Q: What does optB88-vdW give for InBPSb in R3m?
A: The bulk elastic modulus is 68 GPa.

Measurements on TaC (Fm-3m) find a bulk modulus of 330 GPa.
Task: estimate the PET-MAD-S 1.6 (machine-learned potential) result for rock-salt tantalum carbide in Fm-3m.
Answer: bulk elastic modulus 256 GPa

In the lab, GaN (P63mc) shows a bulk modulus of 200 GPa.
Task: estimate the PBEsol result for zinc-blende gallium nitride.
Answer: bulk elastic modulus 188 GPa

Q: What does SevenNet-0 (machine-learned potential) give for Ta3VC4 in Pm-3m?
A: The bulk elastic modulus is 336 GPa.

Q: What does r2SCAN give for In2AlN3 in Immm (fixed Sc2AlN3 cell)?
A: The bulk elastic modulus is 284 GPa.

Task: estimate the PET-MAD-S 1.6 (machine-learned potential) result for V3Nb2C5 in I4/mmm.
Answer: bulk elastic modulus 251 GPa

Task: estimate the SevenNet-0 (machine-learned potential) result for Hf2N2Te in P-3m1.
Answer: bulk elastic modulus 146 GPa

Q: What does PBE give for Zn2SeTe in P-4m2?
A: The bulk elastic modulus is 51 GPa.